Computed values

Fm-3m AgCl(110) on R-3 CaSnO3(10-14), fit 3 was studied in r²SCAN+rVV10 with HSE06 band edges, where its valence offset (film less substrate) equals 1.06 eV and its conduction offset (film less substrate) equals -1.39 eV.

Within r²SCAN+rVV10, Cc Cu2SiSe3(010) on R-3 TiNb3O6(10-11) is found to have a work of separation of 1.15 J/m², a shortest distance across of 1.67 Å and an interface dipole of 1.06 eV.

the HfO2/Sn3Bi interface was studied in r²SCAN with HSE06 band edges (remark: a learned potential made the glass; doubtful), where its hole barrier equals 3.77 eV.

monoclinic Hf2N3Y2 (space group C2/m) was studied in r²SCAN, where its density equals 9.03 g/cm³, its energy above competing phases equals 45 meV/atom, its cohesive energy equals 6.72 eV/atom and its states at Fermi level equals 0.29 per eV per atom.

Within r²SCAN+rVV10 with HSE06 band edges, Gd2BiO2(001) (I4/mmm) on top of SrTiO3(100) (Pm-3m) (remark: this method failed a lab check: a barrier's change between two metals on one substrate; 4f levels left out) is found to have an electron barrier of 0.00534 eV and a hole barrier of 3.33 eV.

Within r²SCAN+rVV10 with HSE06 band edges, InBr(010) (Cmcm) grown on ZnTe(110) (F-43m) is found to have a valence offset (film less substrate) of 0.229 eV and a conduction offset (film less substrate) of -0.499 eV.

NdCd(110) (Pm-3m)/HfSe2(0001) (P-3m1) was studied in r²SCAN+rVV10, where its shortest distance across equals 2.85 Å and its interface dipole equals -1.49 eV.

La(0001) (P63/mmc)/Sb2Te3(0001) (R-3m) was studied in r²SCAN+rVV10, where its shortest distance across equals 3.02 Å and its interface dipole equals -1.17 eV.

Within HSE06 + SOC, the interface of Cd0.9375Zn0.0625S with Ga0.0625In0.9375P (substrate: InP(110)) is found to have a hole barrier from the first layer into the second of -0.910 eV, a calculated first layer's gap of 2.08 eV and a calculated second layer's gap of 1.35 eV.

Within r²SCAN+rVV10, P63/mmc BN(0001) on P63mc CdS(11-20) is found to have a work of separation of 0.249 J/m², a shortest distance across of 3.25 Å and an interface dipole of -0.230 eV.

Within r²SCAN, YMoN3 (space group C2/c) is found to have a net magnetic moment of 0.0 μB/atom.

Cmcm ZrSi2(010) on Fm-3m Li3Sb(100) was studied in r²SCAN+rVV10 with HSE06 band edges (remark: this method failed a lab check: a barrier's change between two metals on one substrate), where its electron barrier equals 0.697 eV and its hole barrier equals 0.331 eV.

Within r²SCAN+rVV10, Nb(100) (Im-3m)/Y3Al5O12(100) (Ia-3d), lattice match 3 is found to have a shortest distance across of 1.91 Å and an interface dipole of 1.05 eV.

I41/amd TiO2(112) on Fdd2 Ag2O3(010), fit 2 was studied in r²SCAN+rVV10 with HSE06 band edges, where its valence offset (film less substrate) equals -0.512 eV and its conduction offset (film less substrate) equals 1.38 eV.

Within r²SCAN+rVV10, BN(110) (F-43m)/YOF(0001) (R-3m) is found to have a work of separation of 0.454 J/m², a shortest distance across of 1.46 Å and an interface dipole of 1.63 eV.

Na(100) (Im-3m)/CrO2(100) (P42/mnm), lattice match 2 was studied in r²SCAN+rVV10, where its work of separation equals 2.82 J/m², its shortest distance across equals 2.19 Å and its contact potential equals -3.79 eV.